Formula; Space group; Theory; Valence-band spin splitting [meV]; Valence-band spin-splitting coefficient α [eV Å]; Conduction band spin-splitting energy [meV]; Linear spin-splitting coefficient of the conduction band [eV Å]
AcCsGeO4; P21/m; r2SCAN+SOC; 0.00; 0.00; 0.00; 0.00